Ga₂CaGeO₆ [R-3] / DFT (PBEsol) / volume: 12.0 Å³ per atom